| compound | space group | method | Debye temperature from elastic wave velocities [K] |
|---|---|---|---|
| Al$_7$As$_3$P$_4$ | R3 | SevenNet-l3i5 (machine-learned potential) | 423.2 |
| AuO$_4$Sb | C2/c | DFT (PBEsol) | 244.8 |
| RbCdAsBr3Cl3 | P1 | DFT (r2SCAN) | 133.8 |
| WGeSi | I4mm | HISS | 582.6 |
| HfO$_3$Zn | R3c | DFT (PBEsol) | 445.0 |
| CsRbPdH4 | Pmmm | LC-ωPBE | 178.8 |
| Ba4PBr5 | Immm | PET-OMat-S (machine-learned potential) | 147.6 |
| Be$_2$MgTe$_5$Zn$_2$ | R3m | DFT (PBEsol) | 237.2 |
| VW2C2 | Immm | DFT (PBEsol) | 533.0 |
| Au$_2$SeTe$_2$ | C2/m | hybrid DFT (HSE06) | 183.2 |
| MgPtPd2 | P4/mmm | hybrid DFT (HSE06) | 278.6 |
| CuIr$_2$Nb | P4/mmm | hybrid DFT (HSE06) | 387.0 |
| Ta5Pt | Cmmm | DFT (PBEsol) | 273.0 |
| AlNi$_2$W | P4/mmm | DFT (PBEsol) | 423.1 |
| BiTaTi$_2$ | P4/mmm | DFT (r2SCAN) | 314.5 |
| F$_6$TlV | R-3m | DFT (LDA) | 203.8 |